SiO$_2$ (amorphous, dried, strained and exposed Si, free OH: 1.4/nm²), O atom (bonded to C and Si; one of 2 alike) of intact adsorbed SiPh(OMe)3, coverage 0.69 per nm² by r2SCAN ΔSCF on r2SCAN+rVV10 geometries (remark: its lab check passed, but had no case like this; one small patch, and a learned potential made the glass; the surface is metastable, as it has a lower form; at best metastable, as a reacted form is lower) => core-level O 1s binding energy (from the vacuum level of the adsorbate-free surface, calibrated to one measured line) 538.81 eV, core-level O 1s binding-energy shift (relative to the substrate's own line) 0.65 eV, initial-state part of the O 1s shift (relative to the substrate's own line) 0.56 eV, final-state (screening) part of the O 1s shift (relative to the substrate's own line) 0.09 eV
hydroxylated monoclinic HfO2(-111), with 2.3 terminal OH, 2.3 bridging OH and 2.3 H2O per nm², O atom (bonded to C; accepting 2 H bonds from O) of intact adsorbed hexafluoroacetylacetone (enol), coverage 0.76 per nm² by PBEsol ΔSCF on r2SCAN+rVV10 geometries (remark: its lab check passed, but had no case like this; at best metastable, as a reacted form is lower; a bond of the surface opens) => core-level O 1s binding energy (from the vacuum level of the adsorbate-free surface, calibrated to one measured line) 536.41 eV, core-level O 1s binding-energy shift (relative to the substrate's own line) 1.53 eV
hydroxylated α-Al$_2$O$_3$(1-102) substrate with 4.1 × 10¹⁴ terminal and 4.1 × 10¹⁴ bridging OH groups per cm², surface O atom (bonded to 2 H and Al; donating 2 H bonds to O; level with the adsorbate-free surface's top heavy atom) beside reacted H2S (split into SH (on Al) and H (on O)), coverage 0.82 per nm² by PBEsol ΔSCF on r2SCAN+rVV10 geometries (remark: its lab check passed, but had no case like this; other products may be lower) => core-level O 1s binding energy (from the vacuum level of the adsorbate-free surface, calibrated to one measured line) 537.92 eV, core-level O 1s binding-energy shift (relative to the substrate's own line) 2.05 eV